Simulation summary

With PET-MAD-S 1.6+D3(BJ) (machine-learned potential), we obtain for Sb$_{4}$Se$_{3}$SI$_{4}$ in Pm a ΔE$_{mix}$ vs. Pnma SbSeI and Pnma SbSI of 1.883 meV per atom. With LDA, we obtain for Sb$_{4}$SeS$_{3}$I$_{4}$ in Pm (remark: doubtful: it includes the strain energy of another functional's geometry) a ΔE$_{mix}$ vs. Pnma SbSeI and Pnma SbSI of 1.960 meV per atom. With TPSS, we obtain for Sb$_{2}$SeSI$_{2}$ in Pmc2$_{1}$ (remark: doubtful: it includes the strain energy of another functional's geometry) a ΔE$_{mix}$ vs. Pnma SbSeI and Pnma SbSI of 3.577 meV per atom.